## bare (100) facet of MgO, reaction Mg* + BF3(g) → [1 B in Mg's place, with 1 F adsorbed]* + MgF2(g) at a top Mg atom (originally bonded to 5 O), 1.41 nm² slab cell
r²SCAN+rVV10 results
remark: not checked against measurements
conversion-step reaction energy (negative = exothermic): 3.16 eV

## bare Cu2O(111), reaction Cu* + TiCl4(g) → [1 Ti in Cu's place, with 3 Cl adsorbed]* + CuCl(g) at a top Cu atom (originally bonded to 1 O), 1.24 nm² cell
RPBE//r²SCAN+rVV10 results
remark: not checked against measurements; a state may be metastable
conversion-step reaction energy (negative = exothermic): -0.54 eV

## clean (111) surface of bixbyite Sc₂O₃, reaction Sc* + TiCl4(g) → [1 Ti in Sc's place, with 1 Cl adsorbed]* + ScCl3(g) at a top Sc atom (originally bonded to 5 O), 1.67 nm² slab cell
ωB97M-V//r²SCAN+rVV10 results
remark: not checked against measurements
conversion-step reaction energy (negative = exothermic): -1.12 eV

## clean (1̄11) facet of m-HfO₂, reaction Hf* + 2 Al(C2H5)3(g) → [2 Al in Hf's place, with 2 C2H5 adsorbed]* + Hf(C2H5)4(g) at a top Hf atom (originally bonded to 6 O), 1.31 nm² slab cell
RPBE//r²SCAN+rVV10 results
remark: not checked against measurements; a state may be metastable
conversion-step reaction energy (negative = exothermic): 0.85 eV

## bare bixbyite In2O3(111), reaction In* + HfCl4(g) → [1 Hf in In's place, with 1 Cl adsorbed]* + InCl3(g) at a top In atom (originally bonded to 5 O), 1.78 nm² cell
rev-vdW-DF2//r²SCAN+rVV10 results
remark: not checked against measurements
conversion-step reaction energy (negative = exothermic): -1.97 eV

## uncovered amorphous Al₂O₃ surface, reaction Al* + Ga(CH3)3(g) → [1 Ga in Al's place]* + Al(CH3)3(g) at a top Al atom (originally bonded to 3 O), 1.11 nm² slab cell
HSE06-D3(BJ)//r²SCAN+rVV10 results
remark: not checked against measurements; one patch of a glass that a learned potential made
conversion-step reaction energy (negative = exothermic): 2.11 eV

## bare (101̄0) surface of wurtzite ZnO, reaction Zn* + SiBr4(g) → [1 Si in Zn's place, with 2 Br adsorbed]* + ZnBr2(g) at a top Zn atom (originally bonded to 3 O), 1.34 nm² slab cell
ωB97M-V//r²SCAN+rVV10 results
remark: not checked against measurements
conversion-step reaction energy (negative = exothermic): -4.05 eV

## (110)-oriented rutile SnO₂ with a bare surface, reaction Sn* + TiF4(g) → [1 Ti in Sn's place]* + SnF4(g) at a top Sn atom (originally bonded to 5 O), 1.29 nm² slab cell
RPBE//r²SCAN+rVV10 results
remark: not checked against measurements; sensitive to the slab's thickness
conversion-step reaction energy (negative = exothermic): 1.46 eV

## bare monoclinic ZrO2(-111), reaction Zr* + SnCl4(g) → [1 Sn in Zr's place]* + ZrCl4(g) at a top Zr atom (originally bonded to 6 O), 1.33 nm² cell
RPBE//r²SCAN+rVV10 results
remark: not checked against measurements
conversion-step reaction energy (negative = exothermic): 1.68 eV

## amorphous SiO₂ presenting 1.4 free OH per nm², reaction Si* + TiF4(g) → [1 Ti in Si's place]* + SiF4(g) at a top Si atom (originally bonded to 4 O), 1.45 nm² slab cell
r²SCAN+rVV10 results
remark: not checked against measurements; one patch of a glass that a learned potential made; the site is in a strained three-membered ring; the surface is metastable, as it has a lower form
conversion-step reaction energy (negative = exothermic): -0.41 eV

## clean (010)-oriented β-Ga₂O₃ slab, reaction Ga* + SiCl4(g) → [1 Si in Ga's place, with 1 Cl adsorbed]* + GaCl3(g) at a top Ga atom (originally bonded to 3 O), 1.37 nm² slab cell
r²SCAN+rVV10 results
remark: not checked against measurements; the surface is metastable, as it has a lower form
conversion-step reaction energy (negative = exothermic): -3.12 eV

## bare (100) facet of MnO, reaction Mn* + Zn(CH3)2(g) → [1 Zn in Mn's place]* + Mn(CH3)2(g) at a top Mn atom (originally bonded to 5 O), 1.35 nm² slab cell
HSE06-D3(BJ)//r²SCAN+rVV10 results
remark: not checked against measurements
conversion-step reaction energy (negative = exothermic): 2.18 eV

## bare (011̄2) facet of Cr₂O₃, reaction Cr* + BCl3(g) → [1 B in Cr's place]* + CrCl3(g) at a top Cr atom (originally bonded to 5 O), 1.32 nm² slab cell
r²SCAN+rVV10 results
remark: not checked against measurements
conversion-step reaction energy (negative = exothermic): 1.35 eV

## (110)-oriented rutile TiO₂ with a bare surface, reaction Ti* + ZrCl4(g) → [1 Zr in Ti's place]* + TiCl4(g) at a top Ti atom (originally bonded to 5 O), 1.15 nm² slab cell
HSE06-D3(BJ)//r²SCAN+rVV10 results
remark: not checked against measurements; sensitive to the slab's thickness
conversion-step reaction energy (negative = exothermic): 0.04 eV

## bare NiO(100), reaction Ni* + TiF4(g) → [1 Ti in Ni's place, with 2 F adsorbed]* + NiF2(g) at a top Ni atom (originally bonded to 5 O), 1.38 nm² cell
rev-vdW-DF2//r²SCAN+rVV10 results
remark: not checked against measurements
conversion-step reaction energy (negative = exothermic): 1.69 eV

## bare bixbyite Y2O3(111), reaction Y* + SiCl4(g) → [1 Si in Y's place, with 1 Cl adsorbed]* + YCl3(g) at a top Y atom (originally bonded to 5 O), 1.94 nm² cell
r²SCAN+rVV10 results
remark: not checked against measurements
conversion-step reaction energy (negative = exothermic): -1.90 eV

## bare (100) facet of CoO, reaction Co* + AlCl3(g) → [1 Al in Co's place, with 1 Cl adsorbed]* + CoCl2(g) at a top Co atom (originally bonded to 5 O), 1.42 nm² slab cell
rev-vdW-DF2//r²SCAN+rVV10 results
remark: not checked against measurements; its electronic state is in doubt
conversion-step reaction energy (negative = exothermic): -1.21 eV